ZrWO5 in Pm, (100) in-plane biaxial strain of -4.5%, no out-of-plane cell relaxation; PBEsol; mean in-plane stress, positive in tension: -13.45 GPa
cubic antiperovskite Cu3PdN, under biaxial strain of +1.5% in the (110) plane; WC (remark: doubtful); mean in-plane stress, positive in tension: 4.047 GPa
Ba2TiSnO6 in P4/mmm, +3% biaxial strain in the (001) plane, other dimensions held; PBEsol; mean in-plane stress, positive in tension: 9.699 GPa
PbGe5 in P21, under biaxial strain of +1% in the (001) plane; PBEsol; mean in-plane stress, positive in tension: 0.983 GPa
TaPbS2 in P63/mmc, (0001) in-plane biaxial strain of -2.4%, no out-of-plane cell relaxation; PBE; mean in-plane stress, positive in tension: -5.304 GPa
YbMg2Bi2 in P-3m1, +2.4% biaxial strain in the (0001) plane; PBE; mean in-plane stress, positive in tension: 1.775 GPa
beta-germanium nitride, under biaxial strain of +2% in the (0001) plane; PBE; mean in-plane stress, positive in tension: 7.372 GPa
Ba2SrPbO in P4/mmm, under biaxial strain of +1.2% in the (001) plane; PBE; mean in-plane stress, positive in tension: 0.623 GPa
GeSiN2O in Cc, under biaxial strain of +1.5% in the (010) plane; PBEsol; mean in-plane stress, positive in tension: 4.000 GPa
epsilon-Ag3Sn, under biaxial strain of -1.2% in the (001) plane; PBEsol; mean in-plane stress, positive in tension: -1.478 GPa
cubic SrNbO3, under biaxial strain of -1.2% in the (001) plane; PBE; mean in-plane stress, positive in tension: -4.568 GPa
ScCu2InO4 in P-3m1, under biaxial strain of +3% in the (0001) plane; PBEsol (remark: doubtful); mean in-plane stress, positive in tension: 5.719 GPa
ordered In1.5Al0.5O3 in R3, (0001) in-plane biaxial strain of +1.6%, no out-of-plane cell relaxation; PBE; mean in-plane stress, positive in tension: 6.449 GPa
Ge2N2O in Cmc21, under biaxial strain of +3% in the (001) plane; PBE; mean in-plane stress, positive in tension: 5.988 GPa
RbHgF3 in Pm-3m, under biaxial strain of +3% in the (001) plane; PBE; mean in-plane stress, positive in tension: 2.360 GPa
ordered Ge1.5Si1.5N4 in Pm, under biaxial strain of +1% in the (010) plane; PBEsol; mean in-plane stress, positive in tension: 4.562 GPa
Au2Cu in P-3m1, under biaxial strain of +0.75% in the (0001) plane; PBE (remark: doubtful); mean in-plane stress, positive in tension: 1.344 GPa
BaCaSn2O6 in P4/mmm, -2.4% biaxial strain in the (001) plane, other dimensions held; LDA; mean in-plane stress, positive in tension: -11.80 GPa
ordered In0.5Ga0.5As in Cm, under biaxial strain of -3% in the (001) plane; PBEsol; mean in-plane stress, positive in tension: -3.952 GPa
CdSnF6 in R-3, (0001) in-plane biaxial strain of +4.5%, no out-of-plane cell relaxation; PBE; mean in-plane stress, positive in tension: 0.877 GPa
ordered W0.25Mo0.75Te2 in Imm2, under biaxial strain of +2% in the (010) plane; rev-vdW-DF2; mean in-plane stress, positive in tension: 2.820 GPa
LiSbO2 in Pmma, under biaxial strain of +3% in the (001) plane; PBE; mean in-plane stress, positive in tension: 4.971 GPa
alpha-nickel(II) sulfide in P63/mmc, under biaxial strain of +1% in the (0001) plane; LDA (remark: doubtful); mean in-plane stress, positive in tension: 2.809 GPa
Ge2SbGaTe5 in P3m1, under biaxial strain of -1.5% in the (0001) plane; rev-vdW-DF2; mean in-plane stress, positive in tension: -1.086 GPa